Compound & Symmetry & System & Theory & Specific surface energy [J/m²] \\
\hline
tetragonal VPd$_7$(100) & No. 139 & 5.8 Å film & GGA-PBEsol & 2.06 \\
orthorhombic VMo(010) & No. 59 & 13.0 Å film & GGA-PBEsol & 3.01 \\